According to r2SCAN, Pd at the Σ5 (001) twist grain boundary in bcc Mo (substituting for Mo 1.7 Å from the boundary plane, one solute atom per 0.99 nm²) (remark: this method missed its lab check) has a segregation energy ΔE$_{seg}$ from a bulk Mo substitutional site (negative if bound) of -1.06 eV.